Computed values

The (11-20) face of Pd-Au-Ni-Sn compound PdAuNiSn2 (space group P3m1) (8.7 Å thick film) was studied in HSE06 hybrid DFT, where its workfunction equals 4.57 eV.
A neutral As vacancy defect (Vac_As) in GaY4AsS2 (space group P2/m) (relative to the pure elements, supercell of 32 atoms) was studied in r²SCAN+D3(BJ), where its energy of formation equals 3.97 eV.